Computed values

Calculations on hexagonal CoZn3 (P63/mmc) with r2SCAN yield an absolute value of the nuclear quadrupole coupling constant of zinc of 7.30 MHz and a highest-frequency Zn NQR line of 2.17 MHz.

Calculations on trigonal BaSrV4N8 (P-31m) with r2SCAN yield an absolute value of the nuclear quadrupole coupling constant of strontium of 32.3 MHz, a highest-frequency Sr NQR line of 5.38 MHz, a V_zz at the V nucleus of 2.07 ×10²¹ V/m², a V quadrupolar asymmetry parameter η_Q of 0.00, an absolute value of the nuclear quadrupole coupling constant of vanadium of 2.61 MHz and a highest-frequency V NQR line of 0.559 MHz.